A surface O atom (bonded to 2 Al, and to Ga of the adsorbate; level with the adsorbate-free surface's top heavy atom; one of 2 alike) beside the adsorbed product of the step O-H* + O-GaEt2* → (O)2GaEt* + C2H6 (earlier: GaEt3 binds at O-H and loses Et as C2H6) on hydroxylated α-Al2O3(0001) surface with 15.3 bridging OH groups per nm² (surface concentration Γ = 0.73 nm⁻²) was studied in r²SCAN ΔSCF on r²SCAN+rVV10 geometries (remark: its lab check passed, but had no case like this; the product may have lower forms), where its core-level O 1s binding energy (from the vacuum level of the adsorbate-free surface, calibrated to one measured line) equals 533.82 eV, its core-level O 1s binding-energy shift (relative to the substrate's own line) equals -0.42 eV, its initial-state part of the O 1s shift (relative to the substrate's own line) equals -0.63 eV and its final-state (screening) part of the O 1s shift (relative to the substrate's own line) equals 0.21 eV.
Within r²SCAN on HSE06 geometries, Vac_{In}–H_{i} in InP (charge -1, spin 1/2, about Cs symmetry, nucleus: P with 4 In at 2.56 to 2.57 Å, 4.05 Å from the atom with the most spin) (remark: the isotropic part lacks core polarization) is found to have an isotropic ³¹P hyperfine coupling a of 35.4 MHz and an axial ³¹P hyperfine coupling b (A∥ = a + 2b) of 15.7 MHz.
The etch step (*O)SiF3 + CHF3(g) → *OCHF2 + SiF4(g) (CHF3 breaking the last Si-O back bond; once the site has reacted with 2 HF) on a-SiO2 with 4.1 surface OH sites per nm² (four-coordinate Si site, Si-F = 1.56/1.57/1.57 Å and Si-O = 1.60 Å in the initial state, 1.60 Å bond dissociates, 1.45 nm² periodic cell) was studied in HSE06-D3(BJ)//r²SCAN+rVV10 (remark: one patch of a glass that a learned potential made; one site of one small amorphous model; the saddle may be that of another motion; the surface is metastable, as it has a lower form), where its calculated gap of the thin slab with its surface states (at the transition state) equals 3.98 eV.
Within DFT (PBEsol), a monolayer of NbOF2 isostructural with NbOI2 (undisplaced configuration, lattice relaxed independently) (remark: not checked against measurements) is found to have an energy relative to the polar form of 6.4 meV per 8-atom cell.
The [001] step on the (110) surface of Ir (space group Fm-3m) (unreconstructed monolayer-high step modeled by a (320) vicinal slab with 6.8 Å terraces, at the Ir site having 9 neighbors within a radius of 3.25 Å) was studied in DFT (PBEsol), where its outward displacement from the bulk site (normal to the vicinal surface) equals -0.05 Å, its mean change in its bond lengths from the bulk equals -0.8 % and its centre of its occupied d states (relative to the Fermi level) equals -3.20 eV.
Within r²SCAN with semicore states, an O atom (bonded to 4 Zn at 1.95 to 2.02 Å) in amorphous InZnO_x (In/Zn = 1/2) (non-defective cell, melt-quench realization 3) (remark: such values missed their lab check; a learned potential made the glass) is found to have a quadrupole coupling C_Q of ¹⁷O of 2.57 MHz.
A surface O atom (bonded to Si, and to W of the adsorbate; accepting 2 H bonds from N; 0.1 Å below the adsorbate-free surface's top heavy atom) beside intact adsorbed WF6 on β-Si3N4(0001) with 6.0 OH and 6.0 NH per nm² (coverage 0.67 per nm²) was studied in r²SCAN ΔSCF on r²SCAN+rVV10 geometries (remark: its lab check passed, but had no case like this; the surface is metastable, as it has a lower form; a bond of the surface opens), where its core-level O 1s binding energy (from the vacuum level of the adsorbate-free surface, calibrated to one measured line) equals 537.12 eV.
Within r²SCAN+rVV10 with HSE06 band edges, the Bi_{Se} defect in alpha-As2Se3 (occupying the 4e lattice site, which has 2 arsenic nearest neighbours at 2.45 Å on average, grown to best favour this defect, with bismuth and selenium chemical potentials of -0.75 eV and -0.23 eV measured from their elemental values) (remark: not converged with the cell's size; not checked against measurements) is found to have a formation energy with Fermi level at valence band top (charge +3) of 0.83 eV, a formation energy with Fermi level at valence band top (charge +2) of 0.88 eV, a formation energy with Fermi level at valence band top (charge +1) of 0.94 eV, a formation energy with Fermi level at valence band top (charge 0) of 1.54 eV, a formation energy with Fermi level at valence band top (charge -1) of 2.63 eV and a formation energy with Fermi level in mid gap of 1.54 eV.
Within optB88-vdW//rev-vdW-DF2, the reaction Ni(dmap)2* → Ni(CH3N(CH3)CHCH(CH3)O)(dmap)* + H* on Ni/Si-terminated NiSi(111) precovered with 2.6 N(CH3)2 per nm² (1.54 nm² cell, dmap: 1-dimethylamino-2-propoxide) (remark: the same calculation in rev-vdW-DF2 missed its lab check on clean surfaces' barriers; the layer rearranges into a higher form than its reference, and a lower one may exist) is found to have an activation barrier from the adsorbed reactant of 2.13 eV.
Within rev-vdW-DF2, Cu(dmap)2 adsorbed on Al/Cu-terminated θ-CuAl2(101) (dmap: 1-dimethylamino-2-propoxide) (remark: a bond is so stretched that an adsorbate may be little more than its pieces; some starts fell apart, so it may be short-lived) is found to have a zero-point energy change on adsorption of 0.01 eV, a net Bader charge on the adsorbate of -1.71 e, a work function change on adsorption (one adsorbate per 1.88 nm²) of -1.10 eV and a highest harmonic wavenumber of the adsorbate of 3036 cm-1.
The recoil ejection of H from the surface of Si(110) surface with every top-layer atom capped by a single H (kicked atom H, the highest in the slab, with 1 H-Si bond to the surface, launched at 25° to the outward surface normal, azimuth random among open directions, cell area 1.25 nm², 0 K) was studied in DFT (r2SCAN), where its length of its H-Si bond to the surface (before the kick) equals 1.49 Å and its Bader charge of the kicked H (before the kick) equals -0.61 e.
Within r²SCAN on r²SCAN+rVV10 geometries, a C atom (in C6H19N3OTa; bonded to 3 H and N; one of 6 alike) of the adsorbed product of the step O-Ta(NMe2)4* + H2O → O-Ta(NMe2)3(OH)* + HNMe2 (earlier: Ta(NMe2)5 binds at O-H and loses NMe2 as HNMe2) on am-InGaZnO4 with a surface OH concentration of 6.9 per nm² (surface concentration Γ = 0.86 nm⁻²) (remark: one small patch, and a learned potential made the glass; the surface is metastable, as it has a lower form; the product may have lower forms) is found to have a Bader charge of C (ground state) of 0.28 e, a Bader charge of C (with the core hole, counting its charge) of -0.79 e, an adsorbate's gain of Bader electrons with the core hole (which overstates the charge transfer) of 0.14 and a range of the initial-state C 1s shifts over the like atoms (highest less lowest) of 0.35 eV.
Within LAK ΔSCF on r²SCAN geometries, a Ga atom (with a share of the trapped electrons; neighbours O at 1.87, 1.88 and 1.89 Å; nearest metal In at 2.76 Å; 1.61 Å from the defect) at an O vacancy with one H 2.5 Å away (charge -1; as H on metal; the missing O was bonded to 2 In and 1 Ga; the metals nearest to the vacant site are In at 1.4 Å, Ga at 1.6 Å, In at 2.2 Å, In at 3.2 Å and In at 3.5 Å) in amorphous oxide with a metal composition of In:Ga:Zn = 10:1:1 (remark: not checked against measurements; a learned potential made the glass; metals trap two of the electrons, and in HSE06 such forms are almost never as stable as charge +1; without the cell's charged background, about 0.2 eV higher per unit of positive charge) is found to have a core-level Ga 2p binding-energy shift (relative to its element's mean in the defect-free film) of 0.03 eV.
the reaction SiH2Cl2* → SiH2Cl* + Cl* on Si-terminated IrSi(011) (axes b < a < c) precovered with 8.9 Cl per nm² (slab cell with a surface area of 1.57 nm²) was studied in rev-vdW-DF2 (remark: not checked against measurements; the layer rearranges into a higher form than its reference, and a lower one may exist), where its reaction energy (each species adsorbed separately) equals -0.06 eV.
Within rev-vdW-DF2, the surface step AlH2(N(CH3)3)* → AlH(N(CH3)3)* + H* on the Al/Ru-terminated RuAl(110) surface (remark: this method puts whole depositions too far uphill) is found to have a reaction energy (each species adsorbed separately) of -0.05 eV.
Within binary-encounter-Bethe (BEB) theory on G0W0 levels//ωB97X-D3(BJ), gaseous NiPr (name: isopropylnitrene) (remark: not checked against measurements) is found to have an electron energy at the peak of the ionization cross section of 77 eV.
one Na atom on free-standing pristine monolayer 1H-WSe2, at 4% biaxial tension (at the transition state for passing through) was studied in r²SCAN+rVV10, where its distance from the sheet's mid-plane equals 0.06 Å, its Bader charge of Na equals 0.79 e, its Hirshfeld moment of Na equals 0.00 μB, its net spin moment equals 1 μB, its shortest Na-W distance equals 2.52 Å and its shortest Na-Se distance equals 2.52 Å.
Within DFT (r2SCAN), Pca2₁ HfO2 with Al on 6.25% and V on 6.25% of the cation sites (zero stress, one Hf28Al2V2O64 SQS supercell, best unconstrained minimum-energy path found for switching 32 f.u.) (remark: not checked against measurements; the path passes a structure below both polar states) is found to have a switching barrier of 6.5 meV per formula unit.
a C dangling bond back-bonded to three Si atoms near the interface of SiO2 on the polar faces of 4H-SiC (model 3) (0.8 Å into the 4H-SiC from interface 2, the C face, (000-1), of 4H-SiC against SiO2, total charge 0, reaction: C• + H2 → C-H + H) was studied in HISS (remark: one path at one site in one model; the same calculation in HSE06 missed its lab check), where its forward barrier equals 0.30 eV, its reverse barrier equals 0.37 eV and its reaction energy (final less initial state) equals -0.07 eV.
PH2 adsorbed on Al/Cu-terminated η2-CuAl(001) (axes b < c < a) was studied in RPBE//rev-vdW-DF2 (remark: the same calculation in rev-vdW-DF2 missed its lab check), where its formation energy (against PH3(g) and H2(g)) equals -0.86 eV.
Within RPBE//rev-vdW-DF2, the SiHI2–H bond-breaking step SiH2I2* → SiHI2* + H* on Si-terminated t-MoSi2(112) with 4.0 PF3 nm⁻² preadsorbed (slab cell with a surface area of 1.24 nm²) (remark: the surface itself rearranges; the layer rearranges into a lower form than its reference; an adsorbed state may be short-lived; the layer has a lower arrangement that the search missed; the search may have missed a lower arrangement of the layer; only an estimate, as no saddle converged) is found to have a reverse activation barrier from the separately adsorbed products of 1.89 eV.
Ge_{Ga}–Ti_{Ga} in β-Ga2O3 (charge +1, spin 1/2, on the Ga site with 4 O at a mean 1.84 Å and the Ga site with 6 O at a mean 2.00 Å, about C1 symmetry, nucleus: Ga with 4 O at 1.82 to 1.88 Å, 3.32 Å from the atom with the most spin) was studied in hybrid DFT (HSE06), where its quadrupole coupling eQVzz/h of ⁶⁹Ga equals 24.5 MHz, its field-gradient asymmetry η equals 0.79, its net spin on the atom (in its Voronoi cell) equals 0.003 electrons, its net s spin on the atom (in its PAW sphere) equals 0.002 electrons and its net p spin on the atom (in its PAW sphere) equals 0.001 electrons.
Within PBEsol on HSE06 geometries, a Tc substitutional on Zn in zinc(II) oxide (charge +2, spin 1/2, about Cs symmetry, nucleus: O with 3 Zn at 2.02 Å and 1 Tc at 2.09 Å, 2.09 Å from the atom with the most spin) (remark: the ground state is unsure; rough, as it's sensitive to the k-mesh) is found to have an isotropic ¹⁷O hyperfine coupling a of 0.85 MHz and an axial ¹⁷O hyperfine coupling b (A∥ = a + 2b) of -5.57 MHz.
Within r²SCAN+rVV10, an α-In2Se3-type monolayer of AlGaS2Se (S-Al-Se-Ga-S from the bottom) (the polar form is the one with its fourfold metal below, uniform polarization reversal at fixed lattice, starting with the fourfold metal below and sixfold above, s is the path length over all atoms) (remark: not checked against measurements) is found to have an energy relative to the start at s = 4.58 Å of -344.1 meV per 5-atom cell.